DFT results

TiNb2TaC4 (P2/m) (uniaxial strain ε = +3.6% along [010]) was studied in DFT (r2SCAN), where its lattice constant a equals 5.397 Å, its lattice constant b equals 3.252 Å, its lattice constant c equals 5.406 Å, its density equals 8.600 g/cm³, its mean distance to the nearest neighbour equals 2.200 Å and its shortest distance from Ti to its first shell of neighbours equals 2.186 Å.
Zr3TiS8 (Amm2) (at 1.5 GPa) was studied in DFT-PBE, where its lattice constant a equals 4.299 Å, its lattice constant b equals 8.775 Å, its lattice constant c equals 12.60 Å, its density equals 4.040 g/cm³, its mean distance to the nearest neighbour equals 2.507 Å and its shortest distance from Ti to its first shell of neighbours equals 2.431 Å.
HfTi3O8 (Pm) ((001)-plane biaxial strain: +2%, cell clamped out of plane) was studied in DFT-PBEsol, where its mean distance to the nearest neighbour equals 1.880 Å, its shortest distance from Hf to its first shell of neighbours equals 1.948 Å and its longest distance from Hf to its first shell of neighbours equals 2.120 Å.
Within HSE06@PBE, Mg2GeSiO6 (R3) is found to have a theoretical band gap of 6.53 eV.
Cd3SeTe2 (P3m1) (P = 4.5 GPa) was studied in PBE+D3, where its volume equals 30.4 Å³/atom.
Within SevenNet-0 (machine-learned potential), LaCdGa (P-6m2) is found to have a lowest optical phonon at the zone centre (negative if imaginary) of 33.64 cm⁻¹.
Experiment gives S (amorphous, glassy) a Poisson's ratio of 0.379 (273 K). S (P3121) was studied in PBE+D4, where its elastic constant C33 equals 130.5 GPa, its elastic constant C44 equals 16.85 GPa and its Poisson's ratio (Hill average) equals 0.261.
Within DFT (LDA), Lu3PbS4 (Pm-3m) is found to have a density of states within about 0.2 eV of the Fermi level of 0.450 states/eV per atom.
Within DFT (r2SCAN), YInZr2N4 (Cmmm) is found to have a density of states within about 0.2 eV of the Fermi level of 0.225 states/eV per atom.
In experiments on SnS2 (P-3m1), the band gap is 2.2 eV (n-type). Within hybrid DFT (HSE06), SnS2 (Fd-3m) is found to have a theoretical band gap of 1.98 eV.
An isolated sheet of Bi2AsSb3Se4Te5 (uniaxially strained by +2.4% along a shortest lattice vector) was studied in HSE06@PBE (remark: doubtful), where its electron affinity equals 4.35 eV.
Pb2Zn2SeTe3 (Pmmm) was studied in DFT (r2SCAN), where its volume equals 28.3 Å³/atom.
In experiments on Nb2C (P-3m1), a = 3.128, c = 4.974 Å (Mo2C type, pseudohexagonal) and the density is 7.85 g/cm³ (Mo2C type, x-ray). Within DFT-PBE, Nb2C (P-3m1) is found to have a lattice constant a of 3.132 Å, a lattice constant c of 4.980 Å, a density of 7.766 g/cm³, a mean distance to the nearest neighbour of 2.194 Å, a shortest distance from Nb to its first shell of neighbours of 2.194 Å and a longest distance from Nb to its first shell of neighbours of 2.194 Å.
BiSbTe3 (R3m) was studied in r2SCAN+rVV10, where its volume equals 34.0 Å³/atom.
Mo6PtAl (Pm-3) ((110) in-plane biaxial strain of -1.6%) was studied in PET-OMat-S (machine-learned potential), where its energy relative to the unstrained cell equals 9.172 meV/atom and its mean in-plane stress, positive in tension equals -5.990 GPa.
Within r2SCAN+rVV10, half-Heusler TiCoAs (P = 10 GPa) (remark: without LO-TO splitting) is found to have a highest zone-center phonon of 322 cm-1.
Within DFT-PBEsol, Ti5Si3C (P63/mcm) ((0001) in-plane biaxial strain of +1.5%) is found to have a density of states within about 0.4 eV of the Fermi level of 0.579 states/eV per atom, an energy relative to the unstrained cell of 7.042 meV/atom and a mean in-plane stress, positive in tension of 5.646 GPa.
Fe3Co3Mg2C2 (P4mm) (+0.5% uniaxial strain along [110]) was studied in DFT-PBEsol, where its magnetic moment equals 0.51 μB/atom.
Within PBE+D3(BJ), ReSSe (P63mc) (P = 2 GPa) is found to have a change in volume of -3.307 %.
PrGa2Al2 (I4/mmm) was studied in DFT-PBE, where its volume equals 20.0 Å³/atom.
GaAl2AsSb2 (Imm2) (at 6 GPa) was studied in DFT (LDA) (remark: without LO-TO splitting), where its highest zone-center phonon equals 395 cm-1.
In2NBr (R3m) was studied in MACE-MPA-0 (machine-learned potential), where its volume equals 25.2 Å³/atom.
PtPdZn2 (Pmmm) ((001) in-plane biaxial strain of -2%) was studied in PET-OMAD-S (machine-learned potential), where its volume equals 13.6 Å³/atom.
LiSr3SbO6 (R-3c) was studied in PBE0@PBE, where its theoretical band gap equals 5.56 eV.
K2SeBr6 (Fm-3m) was studied in DFT (LDA), where its electron effective mass equals 0.26 m_e.
Within DFT-PBE, GaAl (R-3m) is found to have a density of states within about 0.2 eV of the Fermi level of 0.408 states/eV per atom and a mean Fermi velocity of 14.17 10⁵ m/s.
InAlPAs (Pmm2) was studied in SevenNet-l3i5 (machine-learned potential), where its volume equals 24.9 Å³/atom.
An isolated sheet of MoSe2 (+0.5% equibiaxial in-plane strain) was studied in HSE06@PBE, where its theoretical band gap equals 2.02 eV.
Within DFT (r2SCAN), LaSc2AlN4 (P2/m) (lattice fixed to that of YSc2AlN4) is found to have a theoretical smallest direct gap of 0.406 eV.
Within DFT-PBE, SnGe (P63/mmc) (P = 4.5 GPa) is found to have a volume of 23.0 Å³/atom.
LaYAl2O6 (I-42m) was studied in SCAN, where its electron effective mass equals 0.63 m_e.
Within DFT-PBEsol, PtNi3Ge2Si2 (P4mm) is found to have a theoretical band gap of 0.00 eV.